Si(111), with one H on each top Si atom, then modified (added HCl: 1.7 per nm²), recoil ejection of SiH2 from the surface, kick along the outward normal to the group SiH2 as a whole, which has 2 Si-Si bonds to the surface and whose Si lies 0.93 Å below the highest atom, 1.15 nm² cell at 0 K | DFT (r2SCAN) (remark: this method missed its lab check on differences between elements' cohesive energies) | unrelaxed removal energy of neutral SiH$_2$ (all atoms fixed) 5.00 eV